Calculated properties

| Crystal | Case | Method | Remark | Transition level above valence band of 4H-SiC (+1/0) [eV] | Transition level above valence band of 4H-SiC (0/-1) [eV] |
|---|---|---|---|---|---|
| interstitial H near the interface of nitrided SiO2 on 4H-SiC(11-20) | 5.5 Å into the amorphous SiO2 from interface 1, bonded to 1 O at charge +1, bonded to 1 Si at charge -1 | HISS | one site in one model; a metastable level in HSE06; its depth differs with its charge; the same calculation in HSE06 missed its lab check | 2.87 | 1.69 |